First-principles data

rhombohedral ScSiTe3 (space group R-3), temperature: 600, bands: hse06, carriers: electrons, doping: 19 | strained cells' levels (r2SCAN, without spin-orbit coupling) | electron deformation potential: 1.0 eV
trigonal Sn2GeTe3 (space group P3_1) | strained cells' levels (r2SCAN, without spin-orbit coupling) | electron deformation potential: 2.5 eV
tetragonal Ag2CdSnTe4 (space group I-4), temperature: 600, bands: hse06, carriers: electrons, doping: 19 | strained cells' levels (r2SCAN, without spin-orbit coupling) | electron deformation potential: 4.5 eV
monoclinic As2Te2Se (space group P2_1/c), temperature: 600, bands: hse06, carriers: electrons, doping: 19 | strained cells' levels (r2SCAN, without spin-orbit coupling) | electron deformation potential: 1.2 eV
Rb2BaPb2UO9 (space group P-3c1), temperature: 900, bands: hse06, carriers: electrons, doping: 19 | strained cells' levels (r2SCAN, without spin-orbit coupling) | electron deformation potential: 6.4 eV
cubic Sr2CuBi (space group Fm-3m), temperature: 300, bands: hse06, carriers: electrons, doping: 19 | strained cells' levels (r2SCAN, without spin-orbit coupling) | electron deformation potential: 3.1 eV
rhombohedral NaLaSn3Te5 (space group R3m), temperature: 600, bands: hse06, carriers: electrons, doping: 19 | strained cells' levels (r2SCAN, without spin-orbit coupling) | electron deformation potential: 2.9 eV
orthorhombic Ba3GaN3 (space group Pnma), temperature: 900, bands: hse06, carriers: electrons, doping: 19 | strained cells' levels (r2SCAN, without spin-orbit coupling) | electron deformation potential: 2.4 eV